DFT results

* the reaction NH3* → NH2* + H* on Rh(211) precovered with 9.4 NH per nm², 1.07 nm² cell: rev-vdW-DF2 (remark: this method missed its lab check on clean surfaces' barriers; it binds differently on the clean surface) change in transition-state energy from the clean surface, with both energies relative to the gas 1.02 eV
* the reaction HCOOH* → HCO* + OH* on Mo(321) precovered with 9.0 CO per nm², 1.11 nm² cell: RPBE//rev-vdW-DF2 (remark: the layer has a lower arrangement that the search missed; the barrier may be too high, as the path starts above the reactants' lowest state; the layer rearranges into a higher form than its reference, and a lower one may exist; the search may have missed a lower arrangement of the layer) change in transition-state energy from the clean surface, with both energies relative to the gas 0.79 eV